Q: What does DFT-r2SCAN give for nickel copper antimonide (NiCuSb2) (P-3m1) (remark: not checked against measurements)?
A: The a-axis Drude plasma energy squared is 44.8 eV² and the square of the intraband plasma energy along the c axis is 26.9 eV².

Task: estimate the DFT-PBEsol result for L12 Pd3Sc (remark: not checked against measurements).
Answer: (ħω_p)² 23.2 eV²

Q: What does DFT-r2SCAN give for MnP-type NiSi (Pnma) (remark: not checked against measurements)?
A: The a-axis Drude plasma energy squared is 33.3 eV², the squared Drude plasma frequency (ħω_p)² along b is 30.4 eV² and the square of the intraband plasma energy along the c axis is 24.7 eV².

Task: estimate the RPBE result for Ta2AlC MAX phase (P63/mmc) (remark: not checked against measurements).
Answer: a-axis Drude plasma energy squared 31.4 eV² and square of the intraband plasma energy along the c axis 6.32 eV²

Q: What does RPBE give for L12 Rh3Ti (remark: not checked against measurements)?
A: The (ħω_p)² is 34.3 eV².

Q: What does DFT-PBEsol give for anti-rutile dititanium nitride (remark: not checked against measurements)?
A: The a-axis Drude plasma energy squared is 10.3 eV² and the square of the intraband plasma energy along the c axis is 25.7 eV².

Q: What does RPBE give for L10 AuCu (P4/mmm) (remark: not checked against measurements; the lattice has imaginary phonons at 295 K in one or more functionals)?
A: The a-axis Drude plasma energy squared is 70.2 eV² and the square of the intraband plasma energy along the c axis is 64.5 eV².

Q: What does r2SCAN+SOC give for hexagonal rhodium monoboride (remark: not checked against measurements)?
A: The a-axis Drude plasma energy squared is 20.8 eV² and the square of the intraband plasma energy along the c axis is 27.5 eV².

Task: estimate the r2SCAN+SOC result for FeB-type hafnium monosilicide (remark: not checked against measurements).
Answer: a-axis Drude plasma energy squared 6.00 eV², squared Drude plasma frequency (ħω_p)² along b 6.89 eV² and square of the intraband plasma energy along the c axis 5.01 eV²

Task: estimate the r2SCAN+SOC result for the Nb-Au compound NbAu2 (P6/mmm) (remark: not checked against measurements; the lattice has imaginary phonons at 295 K in one or more functionals).
Answer: a-axis Drude plasma energy squared 8.79 eV² and square of the intraband plasma energy along the c axis 47.2 eV²

Task: estimate the DFT-r2SCAN result for calcium palladium germanide (Ca2Pd3Ge) (R-3m) (remark: not checked against measurements).
Answer: a-axis Drude plasma energy squared 12.1 eV² and square of the intraband plasma energy along the c axis 27.7 eV²

Task: estimate the RPBE result for hcp zinc metal (P63/mmc) (remark: not checked against measurements).
Answer: a-axis Drude plasma energy squared 74.3 eV² and square of the intraband plasma energy along the c axis 89.3 eV²

Task: estimate the DFT-PBEsol result for the Al-Re compound Al6Re (Cmcm) (remark: not checked against measurements).
Answer: a-axis Drude plasma energy squared 5.24 eV², squared Drude plasma frequency (ħω_p)² along b 11.5 eV² and square of the intraband plasma energy along the c axis 12.2 eV²

Q: What does DFT-PBEsol give for the Cu-Au compound CuAu3 (Pm-3m) (remark: not checked against measurements)?
A: The (ħω_p)² is 48.3 eV².

Q: What does DFT-PBEsol give for the Pt-Cd-Zn compound Pt2CdZn (P4/mmm) (remark: not checked against measurements)?
A: The a-axis Drude plasma energy squared is 43.3 eV² and the square of the intraband plasma energy along the c axis is 62.7 eV².

Task: estimate the DFT-PBEsol result for L21 AlScAu2 (remark: not checked against measurements; the lattice has imaginary phonons at 295 K in one or more functionals).
Answer: (ħω_p)² 37.8 eV²

Task: estimate the DFT-r2SCAN result for rock-salt yttrium monosulphide (remark: not checked against measurements).
Answer: (ħω_p)² 47.5 eV²

Q: What does RPBE give for the Zr-Al compound Zr2Al (I4/mcm) (remark: not checked against measurements)?
A: The a-axis Drude plasma energy squared is 10.2 eV² and the square of the intraband plasma energy along the c axis is 18.4 eV².

Q: What does r2SCAN+SOC give for the Cu-Hf-In compound Cu2HfIn (Fm-3m) (remark: not checked against measurements)?
A: The (ħω_p)² is 31.0 eV².

Task: estimate the RPBE result for wolfram (remark: not checked against measurements).
Answer: (ħω_p)² 53.0 eV²

Task: estimate the RPBE result for yttrium cobalt boride (YCo2B2) (I4/mmm) (remark: not checked against measurements).
Answer: a-axis Drude plasma energy squared 14.0 eV² and square of the intraband plasma energy along the c axis 25.1 eV²

Q: What does RPBE give for AuCu3-type In3Y (Pm-3m) (remark: not checked against measurements)?
A: The (ħω_p)² is 38.5 eV².

Task: estimate the DFT-r2SCAN result for yttrium nickel silicide (YNi4Si) (Cmmm) (with b the longer of the a and b axes) (remark: not checked against measurements).
Answer: a-axis Drude plasma energy squared 14.8 eV², squared Drude plasma frequency (ħω_p)² along b 25.6 eV² and square of the intraband plasma energy along the c axis 18.7 eV²

Q: What does r2SCAN+SOC give for L12 Zn3Nb (remark: not checked against measurements)?
A: The (ħω_p)² is 21.2 eV².

Q: What does RPBE give for the Sr-Au compound SrAu5 (P6/mmm) (remark: not checked against measurements)?
A: The a-axis Drude plasma energy squared is 27.4 eV² and the square of the intraband plasma energy along the c axis is 59.1 eV².

Task: estimate the r2SCAN+SOC result for niobium boride (Nb2B3) (Cmcm) (remark: not checked against measurements).
Answer: a-axis Drude plasma energy squared 32.1 eV², squared Drude plasma frequency (ħω_p)² along b 22.9 eV² and square of the intraband plasma energy along the c axis 40.3 eV²

Task: estimate the DFT-r2SCAN result for tetragonal Ni3Ta (remark: not checked against measurements).
Answer: a-axis Drude plasma energy squared 20.1 eV² and square of the intraband plasma energy along the c axis 16.4 eV²

Q: What does r2SCAN+SOC give for the Mg-Ag-Cd compound MgAg2Cd (Fm-3m) (remark: not checked against measurements)?
A: The (ħω_p)² is 75.8 eV².

Q: What does DFT-r2SCAN give for L21 AlNbRu2 (remark: not checked against measurements; it has a gap in HSE06, so may be no metal)?
A: The (ħω_p)² is 0.744 eV².

Task: estimate the r2SCAN+SOC result for lanthanum osmium silicide (LaOs2Si2) (I4/mmm) (remark: not checked against measurements).
Answer: a-axis Drude plasma energy squared 11.1 eV² and square of the intraband plasma energy along the c axis 26.6 eV²

Q: What does RPBE give for CsCl-type LuPd (Pm-3m) (remark: not checked against measurements)?
A: The (ħω_p)² is 45.4 eV².

Task: estimate the DFT-PBEsol result for cubic Laves phase Al2Lu (Fd-3m) (remark: not checked against measurements).
Answer: (ħω_p)² 17.4 eV²